Crystal, Functional, Remark, Binding energy of the free neutral atom to the sheet (positive if bound) [eV]
interstitial S inside the layer in free-standing monolayer WS2 (2H) under 2% biaxial tension, r2SCAN+rVV10, the same atoms are lower as another defect; not checked against measurements, -2.66